Computed values

ZrGe2O6 in C2/c, No. 15, vanadium substitutional on zirconium, site fraction 1/4 / HSE06 (remark: doubtful) / calculated largest energy gap near the Fermi level: 2.984 eV
Ti3NiS6 in P-31c, No. 163, hafnium substitutional on titanium (HfTi) (site 2 of 2), site fraction 1/12 / r2SCAN / near-Fermi-level density of states (DOS, window half-width ≈ 0.4 eV): 0.443 states/eV per atom
cadmium diarsenide in P21/c, No. 14 / HSE06 / calculated bandgap energy: 0.66 eV [expt.: CdAs2 (I4122): band gap = 1.0 eV (approximate value, crystalline)]
TiTaMoRu in F-43m, No. 216, neutral ruthenium-on-titanium antisite (RuTi), supercell of 32 atoms / PBEsol / near-Fermi-level density of states (DOS, window half-width ≈ 0.4 eV): 0.603 states/eV per atom